Simulation summary

formula; space group; case; theory; result; experimental value
PdSbO₄; P2₁2₁2; -; r²SCAN; "ρ_calc 7.07 g/cm^3; formation energy with respect to competing phases 46 meV atom⁻¹; energy of cohesion 4.01 eV atom⁻¹"; -
Ruddlesden-Popper Ba₂SnO₄; I4/mmm; -; r²SCAN; "ρ_calc 6.59 g/cm^3; formation energy with respect to competing phases -31 meV atom⁻¹; energy of cohesion 5.26 eV atom⁻¹"; Ba2SnO4 (I4/mmm): density = 6.4 g/cm³ (nanostructure, experimental, nanocrystalline powder, hydrostatic in toluene)
Heusler TiMnCo₂; -; -; r²SCAN; "ρ_calc 7.33 g/cm^3; formation energy with respect to competing phases -27 meV atom⁻¹; energy of cohesion 4.72 eV atom⁻¹; total DOS at the Fermi energy 0.36 per eV per atom"; -
PrAgTe₂; P4̄2₁m; -; r²SCAN+rVV10; "ρ_calc 6.58 g/cm^3; formation energy with respect to competing phases 69 meV atom⁻¹"; -
Cs5Y6CuSe12; P-62m; -; r²SCAN+rVV10; "ρ_calc 4.81 g/cm^3; formation energy with respect to competing phases 35 meV atom⁻¹; energy of cohesion 4.69 eV atom⁻¹"; -
PbO₂; P2/m; -; r²SCAN; "ρ_calc 8.34 g/cm^3; formation energy with respect to competing phases 64 meV atom⁻¹; energy of cohesion 3.73 eV atom⁻¹; total DOS at the Fermi energy 0.07 per eV per atom"; "PbO2 (P42/mnm): cohesive energy = 970.7 kJ/mol (298.15 K, atomisation enthalpy at 298 K); PbO2 (tetragonal, P42/mnm): density = 9.38 g/cm³"
Sc₃Ti₄WN₈; R3̄m; -; r²SCAN; "ρ_calc 6.39 g/cm^3; energy of cohesion 6.62 eV atom⁻¹; total DOS at the Fermi energy 0.385 per eV per atom"; -
Ac₁₁Cr₄ThN₂₀; P4; -; r²SCAN; "ρ_calc 9.15 g/cm^3; formation energy with respect to competing phases 32 meV atom⁻¹; energy of cohesion 5.61 eV atom⁻¹; total DOS at the Fermi energy 0.16 per eV per atom"; -
BaLaZr₃Ru₂SnS; P4/nmm; -; r²SCAN; "ρ_calc 6.66 g/cm^3; formation energy with respect to competing phases 30 meV atom⁻¹; energy of cohesion 5.71 eV atom⁻¹; total DOS at the Fermi energy 0.30 per eV per atom"; -
Ag₁₂RhWO₈(PO₄)₂; F23; -; r²SCAN; "ρ_calc 6.86 g/cm^3; formation energy with respect to competing phases 119 meV atom⁻¹; energy of cohesion 4.05 eV atom⁻¹"; -
CdIn₄P₄Se; R3m; -; r²SCAN+rVV10; "ρ_calc 4.94 g/cm^3; formation energy with respect to competing phases 11 meV atom⁻¹; energy of cohesion 3.30 eV atom⁻¹"; -
Cu(NH3)2Br; C2/c; -; r²SCAN+rVV10; "ρ_calc 2.71 g/cm^3; formation energy with respect to competing phases 21 meV atom⁻¹; energy of cohesion 3.36 eV atom⁻¹"; -
calcite-type FeBO₃; -; -; r²SCAN; "ρ_calc 4.26 g/cm^3; formation energy with respect to competing phases 1 meV atom⁻¹; energy of cohesion 5.99 eV atom⁻¹"; density = 4.28 g/cm³ (trigonal, 298 K, X-ray density)
Zr4NbGe3; I4/mcm; -; r²SCAN; "ρ_calc 7.40 g/cm^3; formation energy with respect to competing phases 48 meV atom⁻¹; energy of cohesion 5.91 eV atom⁻¹; total DOS at the Fermi energy 0.54 per eV per atom"; -
Mn2Co8Ir10B; R-3m; -; r²SCAN; "ρ_calc 15.41 g/cm^3; formation energy with respect to competing phases 85 meV atom⁻¹; energy of cohesion 5.84 eV atom⁻¹; total DOS at the Fermi energy 0.63 per eV per atom"; -
Ni₅IrTe₄; Pm; -; r²SCAN; "ρ_calc 9.26 g/cm^3; formation energy with respect to competing phases 90 meV atom⁻¹; energy of cohesion 4.04 eV atom⁻¹; total DOS at the Fermi energy 0.72 per eV per atom"; -
AlAsO4; P2/c; -; r²SCAN; "ρ_calc 5.22 g/cm^3; formation energy with respect to competing phases 33 meV atom⁻¹; energy of cohesion 5.11 eV atom⁻¹"; AlAsO4 (P3121): density = 3.25 g/cm³
KAgSc₂O₄; P3̄m1; -; r²SCAN+rVV10; "ρ_calc 4.61 g/cm^3; energy of cohesion 5.79 eV atom⁻¹"; -
La₄Os₂Si₂SbO₂Br; P4/nmm; -; r²SCAN+rVV10; "ρ_calc 7.94 g/cm^3; formation energy with respect to competing phases 38 meV atom⁻¹; energy of cohesion 6.38 eV atom⁻¹; total DOS at the Fermi energy 0.25 per eV per atom"; -
AgMn₁₂Se₁₂At; R3; -; HSE06; "ρ_calc 4.62 g/cm^3; formation energy with respect to competing phases 31 meV atom⁻¹"; -
Ba₂Sr₂GeTe₂; Fdd2; -; r²SCAN+rVV10; "ρ_calc 5.04 g/cm^3; formation energy with respect to competing phases 57 meV atom⁻¹; energy of cohesion 3.92 eV atom⁻¹"; -
HfTiTc; I4mm; no spin; r²SCAN; "ρ_calc 10.37 g/cm^3; energy of cohesion 6.12 eV atom⁻¹; total DOS at the Fermi energy 1.14 per eV per atom"; -
NaOH; P4/nmm; -; r²SCAN+rVV10; "ρ_calc 2.19 g/cm^3; formation energy with respect to competing phases 31 meV atom⁻¹; energy of cohesion 3.55 eV atom⁻¹"; NaOH (Cmcm): density = 2.03 g/cm³, cohesive energy = 999.75 kJ/mol (298 K)
Cs₂PrTe₂Br; P3̄m1; -; r²SCAN+rVV10; "ρ_calc 4.77 g/cm^3; formation energy with respect to competing phases 23 meV atom⁻¹"; -